Calculated properties

Crystal, Space group, System, Functional, Result
carbon, Fd-3m, "lattice C atom given an initial recoil energy, bonded to 4 C, 184-atom cell at 0 K, kicked along [-1 -0.52 -0.09], 43° from pointing at a bonded neighbour, on a line that passes 0.8 Å from the C atom 2.4 Å ahead, one trajectory after a recoil of 42.8 eV", r2SCAN molecular dynamics, "number of surviving C vacancies 1; number of surviving interstitials, off-site atoms and antisites 2; like-atom replacement count 1; final PKA displacement 3.2 Å"
silicon carbide, F-43m, "lattice C atom given an initial recoil energy, bonded to 4 Si, 184-atom cell at 0 K, kicked along [1 0.08 0.09], 55° from pointing at a bonded neighbour, on a line that passes 0.5 Å from the C atom 4.3 Å ahead, one trajectory after a recoil of 22.6 eV", r2SCAN molecular dynamics, "number of surviving C vacancies 1; number of surviving Si vacancies 0.00; number of surviving interstitials, off-site atoms and antisites 2; like-atom replacement count 0.00; final PKA displacement 4.3 Å"